Computed values

S adsorbed on clean Mo(100), coverage 2.5 nm⁻², surface unit cell of 0.79 nm²
functional: r2SCAN+rVV10
remark: r2SCAN+rVV10's magnetism here may be an artefact
mean Bader charge before modification of surface Mo bonded to 1 S of the added atoms: -0.07 e
mean atoms-in-molecules (AIM) Bader charge after the modification for surface Mo having 1 added S in its coordination shell: 0.14 e
initial mean bond distance to back-bonded Mo neighbors, intact bonds, for surface Mo that takes up 1 added S: 2.709 Å
post-modification average Mo–Mo back-bond distance (unbroken bonds) at surface Mo sites with 1 added S: 2.801 Å

gallium zinc oxide (amorphous, 1 Ga per 1 Zn), O atom (neighbours Ga at 1.86 Å (which has 4 O), Ga at 1.86 Å (3 O), Zn at 2.00 Å (4 O); 2.9 Å from the defect) at an O vacancy (charge +1; the missing O was bonded to 2 Ga and 1 Zn; nearest metals Ga at 1.7 Å, Ga at 1.9 Å, Zn at 2.6 Å, Zn at 2.8 Å and Ga at 3.3 Å)
functional: LAK on r2SCAN geometries
remark: a learned potential made the glass; it may ionize in a larger cell; this form is never the stable one in HSE06
s-orbital spin population in the atom's PAW sphere: 0.008 electrons
p spin population ρ<sub>p</sub> inside the atom's PAW sphere: 0.071 electrons

gas-phase dissociative ionization e⁻ + AuMe(NH3) → Au(NH3) + CH3⁺ + 2 e⁻
functional: r2SCAN-D4//ωB97X-D3(BJ)
remark: not checked against measurements
minimum energy thermochemically required for the reaction at 0 K: 13.40 eV

low-density a-InGaZnO<sub>4</sub> (ρ = 4.75 g/cm³), O atom (neighbours Ga at 1.87 Å (which has 4 O), In at 2.15 Å (5 O), In at 2.26 Å (5 O), In at 2.27 Å (5 O); 2.49 Å from the defect) at interstitial H (charge -1; as H on metal; nearest metals In at 1.9 Å, In at 2.1 Å, In at 2.8 Å, In at 2.8 Å and Zn at 2.9 Å)
functional: LAK ΔSCF on r2SCAN geometries
remark: not checked against measurements; a learned potential made the glass; the structure isn't a minimum in HSE06; usually not the lowest form at this charge; without the cell's charged background, about 0.2 eV higher per unit of positive charge
O 1s binding energy relative to the average for oxygen in the defect-free film: 0.00 eV